Calculated properties

## the gas-phase dissociation SiCl⁺ → Si⁺ + Cl
ωB97M-V//ωB97X-D3(BJ) results
remark: not checked against measurements
E_diss at 0 K: 5.24 eV

## gas-phase dissociation ZnMeF⁺ → ZnF + CH3⁺
ωB97M-V//ωB97X-D3(BJ) results
remark: not checked against measurements
E_diss at 0 K: 2.33 eV

## gas-phase dissociation GeH2(NMe2)⁻ → GeH2 + NMe2⁻
ωB97M-V//ωB97X-D3(BJ) results
remark: not checked against measurements
E_diss at 0 K: 3.09 eV

## gas-phase dissociation CF3CH=CHF⁺ → CF3CHCF⁺ (rearranged) + H, parent molecule: (E)-1,3,3,3-tetrafluoropropene
ωB97M-V//ωB97X-D3(BJ) results
remark: not checked against measurements
E_diss at 0 K: 1.03 eV

## gas-phase dissociation C3F8⁺ → n-C3F7 + F⁺, parent molecule: octafluoropropane
ωB97M-V//ωB97X-D3(BJ) results
remark: not checked against measurements
E_diss at 0 K: 10.56 eV

## gas-phase dissociation VMe3⁺ (rearranged) → VMe2⁺ (rearranged) + CH3
ωB97M-V//ωB97X-D3(BJ) results
remark: not checked against measurements
E_diss at 0 K: 2.23 eV

## the gas-phase dissociation Hf(NMe2)2(NEtMe)⁻ → Hf(NMe2)(NEtMe)⁻ + NMe2
ωB97M-V//ωB97X-D3(BJ) results
remark: not checked against measurements; more diffuse functions might bind the anion more
E_diss at 0 K: 3.85 eV

## gas-phase dissociation Nb(NtBu)Cl2⁺ → Nb(NtBu)Cl⁺ + Cl
ωB97M-V//ωB97X-D3(BJ) results
remark: not checked against measurements
E_diss at 0 K: 4.12 eV